First-principles data

Ni2FeMn3 (P4/mmm, No. 123), -3% biaxial strain in the (110) plane by PBEsol+SOC (remark: doubtful: the cells may be in different spin or electronic states, so their differences needn't come from the stated change) => density of states within about 0.2 eV of the Fermi level 0.895 states/eV per atom, largest spin moment on one atom 3.363 μB, largest orbital moment on one atom, in size 0.043 μB
B19 IrMo (Pmma, No. 51), +2% biaxial strain in the (001) plane by GGA-PBEsol => density of states within about 0.2 eV of the Fermi level 0.676 states/eV per atom, mean Fermi velocity 5.714 10⁵ m/s, energy relative to the unstrained cell 24.74 meV/atom, mean in-plane stress, positive in tension 12.94 GPa
Ti3In (Pm-3n) by GGA-PBEsol => density of states within about 0.2 eV of the Fermi level 1.288 states/eV per atom, shear modulus (Hill average) 56.37 GPa, Young's modulus (Hill average) 145.9 GPa, elastic constant C11 216.0 GPa, elastic constant C12 68.91 GPa, elastic constant C44 47.13 GPa
Sc2Zn (Cmcm) by SOGGA => density of states within about 0.2 eV of the Fermi level 1.008 states/eV per atom
Mo3As (Pm-3n, No. 223), on the lattice of Nb3As by HSE (remark: doubtful) => density of states within about 0.2 eV of the Fermi level 0.525 states/eV per atom
Ta3Ru (Immm) by r2SCAN+SOC => density of states within about 0.2 eV of the Fermi level 0.485 states/eV per atom, mean Fermi velocity 5.098 10⁵ m/s
Zr4Ti (I4/m, No. 87) by GGA-PBEsol => density of states within about 0.2 eV of the Fermi level 1.461 states/eV per atom, shear modulus (Hill average) 32.01 GPa, Young's modulus (Hill average) 86.64 GPa, elastic constant C11 133.7 GPa, elastic constant C12 72.29 GPa, elastic constant C13 89.07 GPa
Sb3Se2 (R-3m) by HSE => density of states within about 0.2 eV of the Fermi level 0.550 states/eV per atom
Ta2TiC3 (Immm, No. 71), on the lattice of HfTa2C3 by r²SCAN => density of states within about 0.2 eV of the Fermi level 0.313 states/eV per atom
Ru2Pt (P-62m) by LDA => density of states within about 0.2 eV of the Fermi level 1.151 states/eV per atom
Ir3Ge (I4/mcm, No. 140), on the lattice of Ir3Si by r²SCAN => density of states within about 0.2 eV of the Fermi level 0.529 states/eV per atom
AlPtCu4 (F-43m) by HSE => density of states within about 0.2 eV of the Fermi level 0.264 states/eV per atom
OsLuSi3 (I4mm, No. 107) by r²SCAN => density of states within about 0.2 eV of the Fermi level 0.353 states/eV per atom
Al4RhW3 (Cmmm, No. 65) by HISS => density of states within about 0.2 eV of the Fermi level 0.353 states/eV per atom
AlIn4N2As3 (R3m, No. 160), on the lattice of Ga4AlN2As3 by SCAN+rVV10 => density of states within about 0.2 eV of the Fermi level 0.105 states/eV per atom
SnPd5 (C2/m, No. 12) by optB86b-vdW => density of states within about 0.2 eV of the Fermi level 0.595 states/eV per atom